DFT results

Task: estimate the r2SCAN+rVV10 result for trigonal Se2 Te4 W3 (P3m1, #156) (remark: without LO-TO splitting).
Answer: top zone-centre optical mode 292 cm^-1